DFT results

added Ca atom in a-Zn2SiO4, q = +2, ensemble mean over amorphous models, lowest-energy site in each by DFT (r2SCAN) (remark: this method missed its lab check; a learned potential made the glass) -> distance from Ca to its nearest atom 2.29 Å